r²SCAN predicts that monoclinic yttrium disilicate (C2/m) (on the lattice of Sc2Si2O7) has a theoretical band gap of 5.9 eV.

r²SCAN predicts that RbNaO (R-3m) (remark: doubtful: two programs disagree under PBEsol) has a lattice thermal conductivity along the c axis at 300 K of 0.405 W/(m K).

r²SCAN gives rhombohedral In2Al5As4Bi3 (R3m) a formation energy of -0.3 eV per atom.

MACE-MPA-0 (machine-learned potential) predicts that monoclinic WNiSi2 (Cm) (remark: without LO-TO splitting) has a highest zone-center phonon of 295 cm⁻¹.

MACE-MPA-0 (machine-learned potential) gives Nb4Rh4SbP3 (P-43m) (remark: without LO-TO splitting) a highest zone-center phonon of 231 cm⁻¹.

r²SCAN predicts that monoclinic zinc germanium arsenide (C2) has a lattice constant a of 5.630 Å, a lattice constant b of 5.628 Å, a lattice constant c of 5.687 Å, a density of 5.305 g/cm³, a mean distance to the nearest neighbour of 2.435 Å and a mean distance from Zn to its 4 nearest neighbours of 2.425 Å. In experiments on ZnGeAs2 (I-42d), the density is 5.26 g/cm³ (298 K, pycnometry).

SevenNet-l3i5 (machine-learned potential) gives rhombohedral In4BPSb4 (R3m) a bulk modulus of 37 GPa.

HSE06 gives rhombohedral ordered Ga0.25Al0.75Sb (R3m) a theoretical smallest direct gap of 1.287 eV.

r²SCAN predicts that Ti2GaP (R-3m) has a formation energy of -0.8 eV per atom.

AM05 predicts that tetragonal Hf4Fe (I4/m) (at 6 GPa) has a magnetic moment of 0.0 μB per atom.

PBEsol predicts that Sr2SnPbSi (Pm) (-2.4% biaxial strain in the (010) plane) has a volume of 29 Å³ per atom.

GW (G0W0 from r²SCAN) predicts that cubic ordered Al0.25In0.75N (P-43m) has a theoretical band gap of 1.4 eV.

PET-MAD-S 1.6 (machine-learned potential) predicts that orthorhombic AgCuIn2Bi2 (F222) has a lowest optical phonon at the zone centre (negative if imaginary) of 29.77 cm⁻¹.

LDA gives RhPtAl2 (Pmmm) a volume of 14 Å³ per atom.

PBEsol gives orthorhombic BeZn2S3 (Imm2) a formation energy of -0.9 eV per atom.

GAM predicts that tetragonal ZrNi2Si2 (I4/mmm) (-1.5% biaxial strain in the (110) plane) has a density of states within about 0.2 eV of the Fermi level of 0.581 states/eV per atom, an energy relative to the unstrained cell of 9.548 meV/atom and a mean in-plane stress, positive in tension of -7.549 GPa.

r²SCAN gives In5AlAs6 (Pmm2) (remark: without LO-TO splitting) a highest zone-center phonon of 340 cm⁻¹.

HSE06 gives tetragonal barium titanate (-1.6% biaxial strain in the (110) plane) a theoretical smallest direct gap of 3.557 eV. In experiments on unstrained BaTiO3 (tetragonal, P4mm), the smallest direct gap is 3.05 eV (single crystal, 298 K, from k^2 extrapolation, optical absorption edge).

AM05 gives GaAlAs2 (Pmm2) (on the lattice of GaAlP2) a theoretical band gap of 1.2 eV.

r²SCAN+SOC predicts that Ga4PNSb2 (Amm2) has a volume of 22 Å³ per atom.

PET-MAD-S 1.6 (machine-learned potential) gives monoclinic NaC2N2Br (C2/m) a lowest optical phonon at the zone centre (negative if imaginary) of -137.4 cm⁻¹.

PBEsol gives cubic CaCu5 (F-43m) (on the lattice of LaCu5) a density of states within about 0.2 eV of the Fermi level of 0.498 states/eV per atom and a Drude plasma energy (mean over directions) of 4.944 eV.

HSE06 gives trigonal AlB3P2As2 (P3m1) (+2% biaxial strain in the (0001) plane, other dimensions held) (remark: doubtful) a theoretical band gap of 0.3 eV.

HSE03 predicts that monoclinic ZrPt2Ge3 (Pm) has a theoretical band gap of 0.0 eV.

r²SCAN gives tetragonal Si3Ge2Sn (I-4m2) a lowest optical phonon at the zone centre (negative if imaginary) of 68.10 cm⁻¹, a mean lattice thermal conductivity at 300 K of 30.30 W/(m K), a lattice thermal conductivity across the c axis at 300 K of 35.39 W/(m K) and a mean lattice thermal conductivity at 300 K with a single isotope of each element of 33.69 W/(m K).

MS-B86bl gives V5Al (Cmmm) a density of states within about 0.2 eV of the Fermi level of 1.006 states/eV per atom.

PBEsol predicts that tetragonal Ga4N2PAs (P-42m) has a theoretical band gap of 0.0 eV.

EAM (force field) gives PtAu5 (Cmmm) (-3.6% biaxial strain in the (100) plane, other dimensions held) a lowest optical phonon at the zone centre (negative if imaginary) of 79.65 cm⁻¹.

PET-OMAD-S+D3(BJ) (machine-learned potential) predicts that monoclinic Ag2ZnGeS4 (Pc) (remark: without LO-TO splitting) has a highest zone-center phonon of 391 cm⁻¹.

r²SCAN gives orthorhombic ZrAuAg2 (Pmm2) a formation energy of -0.2 eV per atom.

AK13 predicts that monoclinic MgHfF6 (C2/m) has a theoretical smallest direct gap of 8.527 eV.

AM05 gives MgHfIr2 (Fm-3m) a density of states within about 0.2 eV of the Fermi level of 0.092 states/eV per atom.